Computed values

We ran r2SCAN+rVV10 on C12H8ClNO5S in P-1, #2 and found that its electron mass (along a) is 2.0 m_e.
When GaIrCoY2 in Imm2, #44 is calculated with r2SCAN meta-GGA, the mean Bader charge (Y) is 1.60 e, the mean Bader charge (Co) is -0.81 e, the mean Bader charge (Ir) is -1.95 e and the mean Bader charge (Ga) is -0.45 e.